crystal & symmetry & theory & energy of sulphidation by H$_{2}$S [eV per H₂S] \\
\hline
Li$_{7}$NbO$_{6}$ & R3, no. 146 & DFT-r2SCAN & -0.78 \\
TiSn2O6 & P42/mnm & DFT-r2SCAN & -0.15 \\